{"compound": "ScInAlN₃", "space_group": "P2/m", "system": "Pb_Al center, 1/4 substitution", "method": "r2SCAN+rVV10+SOC", "remark": "doubtful: it includes the strain energy of another functional's geometry", "substitution energy [eV]": 5.15}
{"compound": "ordered Sc₃In₀.₅Ga₀.₅", "space_group": "P4/mmm", "system": "Sn_Ga center, 1/4 substitution", "method": "DFT-r2SCAN", "substitution energy [eV]": -0.41}